Simulation summary

We ran HSE on CdZnTe2 (R3m) (remark: doubtful: it includes the strain energy of another functional's geometry) and found that its formation energy is -0.58 eV per atom.
We ran vdW-DF2 on Mo2Zn (P-3m1, No. 164) and found that its formation energy is 0.10 eV per atom.
We ran r²SCAN+SOC on Ta2NbW5 (Pmm2, No. 25) and found that its formation energy is 0.09 eV per atom.
When SrPt3Si2 (P6/mmm, No. 191) is calculated with GGA-PBEsol, the formation energy is -0.88 eV per atom.